Simulation summary

At the transition-state theory on rev-vdW-DF2//r2SCAN+rVV10 level, the reaction O-H* + Hf(NMe2)4 → O-Hf(NMe2)3* + HNMe2 (Hf(NMe2)4 = tetrakis(dimethylamido)hafnium) at a full inhibitor layer of 1,2-ethanedithiol (bound by ethanedithiol + OH* → C2H5S2* + H2O; 3.3 per nm²) on amorphous HfO2 surface with an OH density of 6.7 nm⁻² (1.19 nm² cell, gas at 10 Pa) (remark: not checked against measurements; from a constrained structure, not a true saddle; one patch of a glass that a learned potential made; with estimated vibrations) shows a log10[k(250 °C)/s⁻¹] for the adsorbed precursor state reacting of -5.4.